Simulation summary

Q: What does B3LYP-D4/C-PCM give for the first transition state in the aqueous cleavage of the Ge-N bond of GeF3-NHGe(OH)3 (a cluster model of the oxidised surface of a nitride of Ge) by HF with H3O⁺ (3 further explicit waters, etchant at 1 mol/L, its parts already together, associative path; at this point: Ge-O forms)?
A: The d(Ge–N) for the bond to the leaving group is 1.776 Å, the magnitude of the imaginary frequency ν‡ is 38 1/cm, the incipient Ge–O bond length is 3.352 Å and the angle between the forming bond and the leaving-group bond is 72 degrees.